Computed values

Ge3S3SeSn3Te2 (Cm) by DFT-LDA (remark: doubtful: it includes the strain energy of another functional's geometry) → enthalpy of mixing ΔH_mix from the Cm end members Sn3Ge3Se4Te2 and Sn3Ge3S4Te2 0.071 meV atom⁻¹
Sn3Ge3Se2S2Te2 (Cm) by r²SCAN50 (remark: doubtful: it includes the strain energy of another functional's geometry) → enthalpy of mixing ΔH_mix from the Cm end members Sn3Ge3Se4Te2 and Sn3Ge3S4Te2 -1.447 meV atom⁻¹